DFT results

Task: estimate the r2SCAN meta-GGA result for Ga4TiO8 [C2/m] (at 6 GPa).
Answer: longest distance from O to its first shell of neighbours 2.043 Å and change in volume -3.587 %

Q: What does r2SCAN+D3(BJ) give for SnPt$_{4}$S$_{10}$ [C2/m] (at a pressure of 4.5 GPa)?
A: The longest distance from S to its first shell of neighbours is 2.532 Å and the change in volume is -10.56 %.

Task: estimate the r2SCAN meta-GGA result for Au$_{4}$Si [I$\bar{4}$2m].
Answer: computed band gap 0.00 eV

Q: What does DFT (PBEsol) give for BeMnTe$_{2}$ [I$\bar{4}$2d]?
A: The net magnetic moment is 0.00 μB per atom.

Q: What does DFT (PBE) give for Ba$_{2}$Fe$_{4}$P$_{3}$Sb [Amm2]?
A: The net magnetic moment is 0.00 μB per atom.

Q: What does MS-B86bl give for Zr$_{3}$NbCN$_{2}$ [Imm2] (remark: doubtful: it includes the strain energy of another functional's geometry)?
A: The formation energy is -1.10 eV per atom.

Q: What does r2SCAN meta-GGA give for TaCo [Pmma]?
A: The density is 14.34 g/cm³, the mean distance to the nearest neighbour is 2.579 Å, the lattice constant a is 4.331 Å, the lattice constant b is 2.765 Å, the lattice constant c is 4.639 Å and the mean distance from the Ta site to its 12 nearest neighbours is 2.725 Å.

Q: What does HISS give for TiNbNi2Cu [Ama2]?
A: The computed band gap is 0.00 eV.

Q: What does HSE06+D3 give for CAuClSe [Cmcm]?
A: The volume is 29.5 Å³ per atom.

Task: estimate the SCAN result for ZrPtSn$_{2}$S$_{8}$ [C2/m] (remark: doubtful: it includes the strain energy of another functional's geometry).
Answer: formation energy -0.76 eV per atom

Task: estimate the PET-OMat-S+D3(BJ) (machine-learned potential) result for C$_{6}$H$_{6}$N$_{2}$O$_{2}$ [Pna2$_{1}$] (at a pressure of 4 GPa).
Answer: lowest optical phonon at the zone centre (negative if imaginary) 42.55 cm⁻¹

Task: estimate the DFT (PBEsol) result for NiCu$_{6}$Al$_{7}$ [P2/m].
Answer: bulk modulus 137 GPa

Task: estimate the WC result for Tl$_{2}$LiCrH$_{6}$ [P$\bar{3}$m1].
Answer: formation energy 0.11 eV per atom

Q: What does DFT (PBEsol) give for NaAlSiSe$_{4}$ [I$\bar{4}$] (constrained to the NaAlSiS$_{4}$ lattice) (remark: doubtful)?
A: The hole mass (harmonic mean over directions) is 1.331 m_e.

Task: estimate the vdW-DF result for Ta$_{2}$Ga [I4/mmm].
Answer: volume 17.9 Å³ per atom

Task: estimate the DFT (PBEsol) result for Ni$_{3}$Cu$_{2}$Ga [Cmmm].
Answer: density of states within about 0.2 eV of the Fermi level 0.562 states/eV per atom